First-principles data

At the r²SCAN level, neutral Vac_H in KH₂N (P2₁2₁2) (32-atom simulation cell) (remark: doubtful: the result may have an error that comes from the set-up or the analysis) shows a largest single-site spin moment (m_max) of 0.294 Bohr magnetons. At the GGA-PBEsol level, RhCu₄Al₅ (P4/m) shows a lowest optical phonon frequency at Γ (imaginary shown as negative) of 101.3 1/cm. According to r²SCAN, the (100) surface of RuB (Immm) (7.2 Å film) has a WF of 4.80 eV. According to BEEF-vdW, neutral Vac_La (5-fold site) in La₃Pt₂ (R3̄) (supercell of 30 atoms, under lanthanum-rich conditions) (remark: doubtful: it includes the strain energy of another functional's geometry) has a defect formation enthalpy ΔHf of 0.82 eV. According to SG4, a (110) film of PdCu4Zn5 (about 8 Å thick) has a WF of 4.59 eV. At the r2SCAN+rVV10 level, neutral Vac_Pb (next to 4 S and 2 Se) in Pb₃Sn₂SSe₄ (I4/mmm) (30-atom simulation cell, with respect to the elemental phases) (remark: doubtful) shows a defect formation enthalpy ΔHf of 1.78 eV. At the GGA-PBEsol level, Y₂RuNi₃Si₄ (P4̄m2) shows a density of states within about 0.4 eV of the Fermi energy of 0.403 states/eV per atom. According to r2SCAN-L, a 2D sheet of WMoS₄ has an EA of 4.19 eV.